(100) monoclinic ordered In0.5GaAl0.5O3 surface [C2/c], top layer Ga, then O; r2SCAN; offset of occupied surface levels above the VB edge: 0.39 eV; scalar surface stress ½ Tr f (positive if tensile): -1.8 N/m
zircon-type hafnium silicate, interstitial Na (Na_i) diffusion, q = +1; r2SCAN; migration energy along [0 0 1]: 0.17 eV; upper bound on the 3D migration barrier: 2.04 eV
triclinic niobium sulfide Nb2S9 [P-1], self-trapped electron; r²SCAN+rVV10; energy gain upon self-trapping: 0.58 eV; energy level below the conduction band minimum: 1.17 eV; energy cost of the lattice distortion: 0.59 eV; barrier height for site-to-site hopping: 0.36 eV
Sr2GeO4 [P21/c], (011) surface, ending in O over O, O and Ge; r2SCAN; offset of occupied surface levels above the VB edge: 0.48 eV; E_CBM − E_SS (lowest unoccupied surface state): 0.35 eV; scalar surface stress ½ Tr f (positive if tensile): -0.2 N/m